Calculated properties

## the reaction Al(CH3CH(CH2)CH3)3(g) + 1/2 [CoCl2]2(g) → Co(s) + Al(CH3CH(CH2)CH3)Cl2(g) + 2 CH3C(CH2)CH3(g) + H2(g)
ωB97M-V with measured sublimation enthalpies results
remark: this method missed its lab check
reaction enthalpy at 298 K: -1.18 eV

## reaction Ni(CH2CHCH2)2(g) → Ni(s) + 2 C2H2(g) + 2 CH3(g)
CCSD(T) with measured sublimation enthalpies results
reaction enthalpy at 298 K: 5.97 eV

## reaction Ti(N(CH3)2)3Cp(g) + 1/2 Si2Cl6(g) → TiSi(s) + 4 C2H4(g) + 3 HCN(g) + 1/2 H2(g) + 3 HCl(g)
ωB97M-V with measured sublimation enthalpies and rev-vdW-DF2's formation energy of the solid results
remark: this method missed its lab check
reaction enthalpy at 298 K: 8.18 eV

## deposition of solid W from gaseous WF6 and Al(CH3)3 by WF6 + 6 Al(CH3)3 → W + 6 Al(CH3)2F + 3 C2H6, with all other species gaseous
CCSD(T) with measured sublimation enthalpies results
reaction enthalpy at 298 K: -8.54 eV

## reaction Ru(EtCp)2(g) + AlH(CH3)2(g) → RuAl(s) + 14/3 CH3CCH(g) + 5/12 C2H4(g) + 7/6 CH4(g)
CCSD(T) with measured sublimation enthalpies and rev-vdW-DF2's formation energy of the solid results
reaction enthalpy at 298 K: 6.02 eV

## the reaction MoO2Br2(g) + 5/2 SiH4(g) → MoSi2(s) + 1/2 SiBr4(g) + 3 H2(g) + 2 H2O(g)
CCSD(T) with measured sublimation enthalpies and rev-vdW-DF2's formation energy of the solid results
reaction enthalpy at 298 K: -3.98 eV

## reaction Ti(N(CH3)2)2Cl2(g) + 4 SiH3N(CH3)2(g) → TiSi2(s) + 6 CH3NCH2(g) + 2 SiH3Cl(g) + 6 H2(g)
ωB97M(2) with measured sublimation enthalpies and rev-vdW-DF2's formation energy of the solid results
remark: the same calculation in ωB97M-V missed its lab check
reaction enthalpy at 298 K: 7.60 eV

## reaction W(CH3)6(g) + 2 SiH3N(CH3)2(g) → WSi2(s) + 2 CH3NCH2(g) + 4 H2(g) + 6 CH3(g)
CCSD(T) with measured sublimation enthalpies and rev-vdW-DF2's formation energy of the solid results
reaction enthalpy at 298 K: 7.46 eV